{"compound": "molybdenum–iridium neutral-atom pair in isolation", "system": "lowest electronic state obtained, classical binary collision, repulsive part of the potential only, energy in the centre-of-mass frame", "method": "scalar-relativistic LDA", "remark": "not checked against measurements", "MTCS at 100 eV [Å²]": 4.75, "MTCS at 300 eV [Å²]": 3.27, "MTCS at 1000 eV [Å²]": 1.96, "MTCS at 3000 eV [Å²]": 1.10}
{"compound": "lone copper adatom at an A step on Cu(111) whose edge has tungsten in every second site", "method": "transition-state theory on PBEsol", "remark": "the same calculation in r2SCAN+rVV10 missed its lab check on barriers; the added element's arrangement is assumed", "rate constant k(25 °C) per path for descent of the step by hopping [s⁻¹]": 4.8e+07, "rate constant k(100 °C) per path for descent of the step by hopping [s⁻¹]": 4.2e+08, "rate constant k(250 °C) per path for descent of the step by hopping [s⁻¹]": 5e+09, "rate constant k(400 °C) per path for descent of the step by hopping [s⁻¹]": 2e+10}
{"compound": "fragmentation of an isolated TiCl4(CO) molecule into TiCl4⁻ and CO upon electron attachment", "method": "r2SCAN-D4//ωB97X-D3(BJ)", "remark": "not checked against measurements", "thermochemical threshold Eth(0 K) [eV]": -2.42}
{"compound": "bare W(110) vs. amorphous Si3N4, NH2 and NH densities 4.3 and 4.3 nm⁻²", "system": "initial uptake of tetrakis(tert-butoxo)hafnium after the inhibitor butanal (100 Pa; a layer with a one-molecule gap in each cell wherever it stays), P_prec = 10 Pa", "method": "transition-state theory on r2SCAN+rVV10 (no better than guessing on published processes)", "remark": "this method missed its lab check on sticking probabilities; first steps on ideal surfaces, not a film's selectivity; one patch of a glass that a learned potential made; the slab has a lower form; this approach missed its lab check on selectivity; uptake on W(110) may be too high", "log10(R_W(110)/R_Si3N4) for uptake at 150 °C": -7.2, "log10(R_W(110)/R_Si3N4) for uptake at 250 °C": -6.7, "log10(R_W(110)/R_Si3N4) for uptake at 350 °C": -5.7}
{"compound": "gas-phase reaction RuCp2 + SiCl(OSiH3)3 → RuCpCl + Si(OSiH3)3(cyclo[CHCHCHCHCH])", "system": "second reactant: a molecular model of a chloride; surface modeled: silica", "method": "ωB97X-D3(BJ)", "S(TS) − S(separated reactants) at 298 K and 1 bar on the singlet spin surface [J/(mol K)]": -225.4, "ZPE contribution to ΔH‡ relative to the separated reactants on the singlet surface [kJ mol⁻¹]": 4.8}
{"compound": "gas-phase electron-impact dissociative ionization WSCl4 + e⁻ → S⁺ + WCl4 + 2e⁻", "method": "B2GP-PLYP-D3(BJ)//ωB97X-D3(BJ)", "remark": "not checked against measurements", "thermochemical threshold Eth(0 K) [eV]": 14.72}
{"compound": "amorphous gallium zinc oxide with an atomic Ga:Zn ratio of 2:1", "system": "O atom (bonded to 2 Ga and 1 Zn; 3.49 Å from the defect) at interstitial H (charge -1; as a hydroxyl; nearest metals Zn at 2.6 Å, Zn at 2.6 Å, Zn at 2.6 Å, Zn at 2.7 Å and Zn at 2.7 Å)", "method": "LAK on r2SCAN geometries", "remark": "such values missed their lab check; a learned potential made the glass; metals trap two of the electrons, and in HSE06 such forms are almost never as stable as charge +1; includes a lasting rearrangement of the glass; the sign means little, as η is near 1", "C_Q(¹⁷O) [MHz]": 4.19}
{"compound": "bilayer of α-In2Se3 (fourfold side up) on α-In2Se3 (fourfold side down) with its upper layer shifted 5/12 of the cell's long diagonal from AbBcA AcBbA stacking", "system": "under a vertical pressure of 2 GPa, sites lettered from the bottom, anions in capitals, AbBcA BaCcB is at 1/3", "method": "r2SCAN+rVV10", "remark": "not checked against measurements; a layer's own planes slip at some shifts, so it may keep its form only by symmetry", "energy (enthalpy) relative to AbBcA BaCcB stacking [meV per unit cell]": 17.56, "vertical distance between the nearest atomic planes of adjacent layers [Å]": 2.798, "Δφ (electrostatic potential in vacuum, above minus below) [mV]": 83.6}
{"compound": "indium gallium zinc oxide (InGaZnO4)", "space_group": "P2/m", "system": "Mg_Zn–F_i complex, Ga and Zn ordered in rows, charge 0, spin 1/2, about C1 symmetry, nucleus: F with 1 Ga at 1.85 Å and 1 Mg at 1.88 Å, part of the defect, 2.26 Å from the atom with the most spin", "method": "DD-PBE0 on HSE06 geometries", "remark": "a lower, rearranged state exists", "isotropic part of the fluorine-19 hyperfine coupling [MHz]": 66.7, "¹⁹F dipolar hyperfine coupling T (A∥ = A_iso + 2T) [MHz]": 66.0, "integrated spin magnetization in the atom's Voronoi volume [electrons]": 0.030}
{"compound": "quartz (silicon dioxide)", "space_group": "P3_221", "system": "F_i–F_i complex, q = -1, S = 1/2, approximately C1 symmetry", "method": "DD-PBE0 on HSE06 geometries", "remark": "this charge is never the stable one; HSE06, which gave the structure, may spread the hole too far", "total fluorine spin population [electrons]": 0.00, "total oxygen spin population [electrons]": 1.01, "total silicon spin population [electrons]": -0.01}
{"compound": "gas-phase dissociative electron attachment e⁻ + CdMe → Cd + CH3⁻", "method": "r2SCAN-D4//ωB97X-D3(BJ)", "remark": "not checked against measurements", "thermochemical threshold Eth(0 K) [eV]": 0.56}
{"compound": "gaseous SiF3(OEt)", "system": "name: ethoxytrifluorosilane", "method": "CCSD(T)//ωB97X-D3(BJ)", "remark": "not checked against measurements; the ion is at best metastable", "anion VDE [eV]": 1.67}
{"compound": "the gas-phase reaction W(OEt)5 → WH(OEt)4 + MeCHO", "method": "PBE0-D3(BJ)", "imaginary frequency of the transition state (absolute value) [cm⁻¹]": 126, "breaking C-H bond length in the transition state [Å]": 2.091, "breaking W-O bond length in the transition state [Å]": 2.218, "forming W-H bond length in the transition state [Å]": 1.761}
{"compound": "single Zn atom on freestanding monolayer h-BN with a divacancy", "method": "r2SCAN+rVV10", "remark": "not checked against measurements; the atom falls into the opening, which then holds it; leaving the opening costs more", "through-plane migration barrier across the sheet from the landing site [eV]": 0.00}
{"compound": "gaseous RhCl3", "method": "ωB97M-V//ωB97X-D3(BJ)", "remark": "a ground state's spin is unsure", "relative energy of the triplet state (singlet taken as zero) [kJ mol⁻¹]": 8.6, "energy of the quintet relative to the singlet [kJ/mol]": 30.4}
{"compound": "amorphous oxide with a metal composition of In:Ga:Zn = 1:1:2", "system": "O atom (bonded to 2 In and 2 Zn; 3.18 Å from the defect) at interstitial H (charge +1; as a hydroxyl; nearest metals Zn at 2.2 Å, Zn at 2.4 Å, Zn at 2.5 Å, Ga at 2.5 Å and In at 2.7 Å)", "method": "LAK on r2SCAN geometries", "remark": "such values missed their lab check; a learned potential made the glass", "C_Q(¹⁷O) [MHz]": 1.80}
{"compound": "Si-terminated tetragonal WSi2(112) with adsorbed cyclo[CH2CH2CH2CH2CHCH]", "method": "rev-vdW-DF2", "remark": "this method missed its lab check on binding energies", "harmonic Gibbs free energy of adsorption at 10 Pa and 200 °C [eV]": 0.03, "harmonic Gibbs free energy of adsorption at 10 Pa and 300 °C [eV]": 0.31, "harmonic Gibbs free energy of adsorption at 10 Pa and 400 °C [eV]": 0.59}
{"compound": "cassiterite (stannic oxide)", "system": "Sc_Sn, charge -1, atom: O with 2 Sn at 2.02 to 2.04 Å and 1 Sc at 2.10 Å, 2.1 Å from the defect", "method": "PBEsol ΔSCF on r2SCAN geometries", "remark": "such values missed their lab check", "O 1s core-level binding energy shift from the defect-free crystal [eV]": -0.83}
{"compound": "perovskite PbSnO3", "system": "stress-free, space group R3c, pseudocubic axes a ≤ b ≤ c", "method": "DFT (LDA)", "remark": "not checked against measurements; the cell is polar, so this may be a frozen ferroelectric's response", "P_ion (formal charges) [μC cm⁻²]": 31.0}
{"compound": "a-Si3N4 slab terminated by NH2 (4.3 nm⁻²) and NH (4.3 nm⁻²)", "system": "reaction Ru(dmbd)(CO)3 → RuC9H10O3(NH2)* (in which the surface's Si-N bond parts, with what it took from the surface in brackets; Ru(dmbd)(CO)3 = tricarbonyl(2,3-dimethylbutadiene)ruthenium) at a full inhibitor layer of butanal (bound by butanal → C4H8O*; 0.9 per nm²), 1.16 nm² of surface per supercell", "method": "optB88-vdW//r2SCAN+rVV10", "remark": "not checked against measurements; its edge-sharing tetrahedra may be unusually reactive; one patch of a glass that a learned potential made; the slab has a lower form", "ETS − E(separated reactants) [eV]": 0.43, "surface reaction barrier starting from the adsorbed state [eV]": 1.41, "ETS(inhibited) − ETS(uninhibited), each at its best site [eV]": -0.42, "reaction energy from the separated reactants to the adsorbed products [eV]": -0.05}
{"compound": "SiO2 on Si3N4", "system": "Si atom (bonded to 3 N at 1.69 to 1.79 Å and 1 Si at 2.53 Å; 1.8 Å from the defect's centre; 6.7 Å into the amorphous Si3N4 from the interface) at an N vacancy (charge -1; 5.8 Å into the amorphous Si3N4 from the interface) in a stack", "method": "DFT-HSE06", "remark": "one small model of the interface", "ground-state IAO charge of Si [e]": 1.14}
{"compound": "amorphous In2O3", "system": "In atom (with a share of the trapped electrons; neighbours O at 2.24, 2.24, 2.26, 2.32 and 2.41 Å; nearest metal In at 3.04 Å; 1.75 Å from the defect) at an O vacancy (charge 0; the missing O was bonded to 3 In; nearest metals In at 1.5 Å, In at 1.8 Å, In at 3.0 Å, In at 3.6 Å and In at 3.7 Å)", "method": "DFT-r2SCAN", "remark": "not checked against measurements; a learned potential made the glass; with the core hole its sign may differ", "initial-state ΔBE(In 1s) vs. the In mean in the defect-free film [eV]": 0.54, "initial-state In 1s core-level binding energy shift relative to the same atom in the defect-free structure [eV]": 0.53}
{"compound": "solution reaction HF + Sn(OH)3(OSi(OH)3) → SiF(OH)3 + Sn(OH)4 (solvent: water)", "system": "undissociated species, c = 1 mol/L, pure H2O as implicit solvent only", "method": "ωB97M-V/C-PCM//B3LYP-D4", "remark": "checked against only a few measurements", "reaction Gibbs energy ΔrG at 25 °C [kJ mol⁻¹]": -37.1}
{"compound": "anatase titania", "space_group": "I4_1/amd", "system": "Sn_Ti", "method": "DFT-HSE06", "remark": "the carriers may be the host's own; a charge may not be stable; the host's gap is unsure", "(+2/0) CTL above the VBM [eV]": 0.75, "(+2/0) CTL below the CBM [eV]": 2.93}